Calculated properties

hexagonal PbSn2Si (space group P-6m2), lattice fixed to that of Sn2GeSi by HSE06 -> near-Fermi-level density of states (DOS, window half-width ≈ 0.2 eV) 0.146 states/eV per atom
orthorhombic molybdenum diphosphide (space group Cmc21), -1.5% strain applied along the [100] axis by LAK -> near-Fermi-level density of states (DOS, window half-width ≈ 0.2 eV) 0.144 states/eV per atom
tetragonal Ag3IrSc4 (space group P4/mmm) by LDA -> near-Fermi-level density of states (DOS, window half-width ≈ 0.2 eV) 0.841 states/eV per atom
tetragonal NiAg2W (space group P4/mmm) by HSE06 -> near-Fermi-level density of states (DOS, window half-width ≈ 0.2 eV) 0.739 states/eV per atom, mean carrier speed at the Fermi energy 4.084 10⁵ m/s
tetragonal HfTa2C2Si (space group I4mm), lattice fixed to that of Ta2NbC2Si by HISS -> near-Fermi-level density of states (DOS, window half-width ≈ 0.2 eV) 0.199 states/eV per atom
tetragonal RuCrNbTa (space group P4mm) by r2SCAN -> near-Fermi-level density of states (DOS, window half-width ≈ 0.2 eV) 0.342 states/eV per atom, mean carrier speed at the Fermi energy 4.206 10⁵ m/s
cubic W2Ta (space group Fd-3m) by HISS -> near-Fermi-level density of states (DOS, window half-width ≈ 0.2 eV) 0.456 states/eV per atom
orthorhombic HfGe (space group Pnma) by BLYP -> near-Fermi-level density of states (DOS, window half-width ≈ 0.2 eV) 0.234 states/eV per atom
TiRh2Ga (space group P4/mmm) by HSE06 -> near-Fermi-level density of states (DOS, window half-width ≈ 0.2 eV) 0.354 states/eV per atom, mean carrier speed at the Fermi energy 5.919 10⁵ m/s
orthorhombic dititanium nitride (space group Pmmn) by PBEsol -> near-Fermi-level density of states (DOS, window half-width ≈ 0.2 eV) 0.772 states/eV per atom, modulus of rigidity (Hill average) 71.29 GPa, isotropic Young's modulus in the Voigt–Reuss–Hill (VRH) scheme 188.8 GPa, isotropically averaged Drude plasma energy 3.655 eV, direction-averaged ρλ 11.07 10⁻¹⁶ Ω m², Poisson's ratio (Voigt–Reuss–Hill average) 0.325
Co2N (space group Pnnm), +2.4% biaxial strain in the (001) plane by HSE06 -> near-Fermi-level density of states (DOS, window half-width ≈ 0.2 eV) 0.413 states/eV per atom, elastic strain energy 12.78 meV atom⁻¹, mean in-plane normal stress in the tension-positive convention 9.463 GPa
rhombohedral AlPdO2 (space group R-3m) by HSE06 -> near-Fermi-level density of states (DOS, window half-width ≈ 0.2 eV) 0.074 states/eV per atom, modulus of rigidity (Hill average) 108.4 GPa, isotropic Young's modulus in the Voigt–Reuss–Hill (VRH) scheme 277.2 GPa, elastic constant C11 355.0 GPa, elastic constant C12 107.6 GPa, elastic constant C13 82.51 GPa
hexagonal ditungsten nitride (space group P63/mmc) by LDA -> near-Fermi-level density of states (DOS, window half-width ≈ 0.2 eV) 0.640 states/eV per atom
Zr2CuAs4 (space group P-4m2), -0.75% biaxial strain in the (001) plane by r2SCAN+SOC -> near-Fermi-level density of states (DOS, window half-width ≈ 0.2 eV) 0.208 states/eV per atom, elastic strain energy 1.305 meV atom⁻¹, mean in-plane normal stress in the tension-positive convention -1.372 GPa
LaAgGa2Al (space group I-4m2) by PBEsol -> near-Fermi-level density of states (DOS, window half-width ≈ 0.2 eV) 0.258 states/eV per atom, modulus of rigidity (Hill average) 54.73 GPa, isotropic Young's modulus in the Voigt–Reuss–Hill (VRH) scheme 135.8 GPa, elastic constant C11 148.2 GPa, elastic constant C12 45.05 GPa, elastic constant C13 61.35 GPa
ZrInSe (space group P4/nmm) by SCAN -> near-Fermi-level density of states (DOS, window half-width ≈ 0.2 eV) 0.460 states/eV per atom